Relaxed structures from a DFT study of the reaction N-Ta(NMe2)4* + N → N-Ta(NMe2)3(NMeCH2)* + NH (hydrogen abstraction by a radical; following N-H* + Ta(NMe2)5 → N-Ta(NMe2)4* + HNMe2; the grafted Ta is bonded to one N of the surface) on θ-TaN(0001), with a full layer of NH in the places of the next N

They can include metastable forms and reference structures, such as a clean host or a free molecule. Learned potentials proposed many of the starting structures, and made any amorphous part.

A slab (C8H34N52Ta49, net moment 0.1 μB), relaxed in r2SCAN+rVV10 with the first 36 atoms held:
143
Lattice="10.1499 0 0 -5.0749 8.79 0 0 0 27.5" pbc="T T F"
Ta 0 0 6
Ta 5.075 0 6
Ta 2.537 1.465 6
Ta 7.612 1.465 6
Ta 0 2.93 6
Ta 5.075 2.93 6
Ta -2.537 4.395 6
Ta 2.537 4.395 6
Ta 0 5.86 6
Ta 5.075 5.86 6
Ta -2.537 7.325 6
Ta 2.537 7.325 6
N 3.383 0 7.44
N 8.458 0 7.44
N 0.846 1.465 7.44
N 5.921 1.465 7.44
N -1.692 2.93 7.44
N 3.383 2.93 7.44
N 0.846 4.395 7.44
N 5.921 4.395 7.44
N -1.692 5.86 7.44
N 3.383 5.86 7.44
N -4.229 7.325 7.44
N 0.846 7.325 7.44
Ta 0 0 8.88
Ta 5.075 0 8.88
Ta 2.537 1.465 8.88
Ta 7.612 1.465 8.88
Ta 0 2.93 8.88
Ta 5.075 2.93 8.88
Ta -2.537 4.395 8.88
Ta 2.537 4.395 8.88
Ta 0 5.86 8.88
Ta 5.075 5.86 8.88
Ta -2.537 7.325 8.88
Ta 2.537 7.325 8.88
N 0.845 1.465 10.315
N 5.921 1.466 10.312
N -1.692 2.931 10.313
N 3.383 2.929 10.314
N 0.845 4.395 10.314
N 5.922 4.395 10.314
N -1.692 5.863 10.316
N 3.384 5.86 10.313
N -4.227 7.325 10.316
N 0.845 7.323 10.314
N -1.693 8.789 10.315
N 3.384 8.789 10.314
Ta 0.002 0 11.77
Ta 2.535 1.464 11.77
Ta 7.614 1.464 11.765
Ta -0.003 2.934 11.769
Ta 5.076 2.929 11.766
Ta -2.534 4.4 11.771
Ta 2.536 4.395 11.768
Ta -0.003 5.86 11.773
Ta 5.078 5.86 11.767
Ta -2.537 7.326 11.781
Ta 2.538 7.321 11.767
Ta -0.001 8.787 11.764
N 0.842 1.47 13.175
N 5.925 1.462 13.166
N 3.383 2.93 13.172
N 8.45 2.936 13.175
N 0.842 4.401 13.178
N 5.929 4.394 13.171
N -1.693 5.871 13.188
N 3.386 5.854 13.17
N -4.217 7.323 13.187
N 0.844 7.319 13.169
N -1.696 8.782 13.183
N 3.383 8.789 13.171
Ta 0.01 0.017 14.638
Ta 7.618 1.448 14.621
Ta 2.514 1.467 14.639
Ta -0.013 2.943 14.636
Ta 5.077 2.941 14.633
Ta -2.521 4.422 14.649
Ta 2.538 4.393 14.629
Ta 5.095 5.838 14.628
Ta 2.521 7.316 14.638
Ta 0.01 8.767 14.614
Ta -0.011 5.861 14.662
Ta -2.533 7.326 14.696
N 5.913 1.47 15.848
N 5.918 4.372 15.841
N 0.859 7.337 15.844
N 3.42 0.044 15.876
N 0.833 1.482 15.863
N 3.392 2.92 15.864
N 8.424 2.914 15.859
N 0.864 4.39 15.868
N 3.397 5.867 15.857
N 5.874 7.318 15.877
N 3.387 8.774 15.863
N -1.689 5.855 16.083
H 8.233 2.854 16.847
H 6.068 4.42 16.849
H 0.684 7.356 16.848
H 3.612 0.148 16.863
H 0.823 1.501 16.87
H 5.899 1.467 16.86
H 3.439 2.912 16.876
H 0.957 4.396 16.871
H 3.418 5.885 16.869
H 5.723 7.251 16.873
H 3.368 8.764 16.876
H 1.807 0.03 17.458
H -0.27 2.969 17.621
Ta -1.725 5.926 18.019
H 1.46 5.48 18.344
H 2.108 7.113 18.418
H 4.664 4.642 18.475
C -3.365 8.649 18.522
H 5.923 2.798 18.608
N 6.775 4.729 18.608
N 0.006 7.004 18.605
H 5.916 0.153 18.655
H 7.683 2.808 18.671
C -0.05 3.145 18.669
H 5.324 6.271 18.674
H 1.041 3.178 18.788
C 1.332 6.446 18.827
H -4.438 8.652 18.782
N -2.755 7.4 18.901
H 4.177 0.091 18.975
C 6.796 3.335 19.014
C 5.455 5.231 18.969
H 2.16 0.706 19.067
N -0.636 4.403 19.125
C 0.04 8.356 19.135
H -0.423 2.303 19.266
H 1.549 6.317 19.9
H 6.753 3.223 20.111
H 5.27 5.155 20.053
H 0.259 8.372 20.218
C -2.854 7.246 20.346
C -0.5 4.597 20.426
H -2.661 6.218 20.655
H -3.867 7.498 20.685
H -0.765 5.547 20.865
H -2.154 7.914 20.867
H -0.058 3.828 21.052
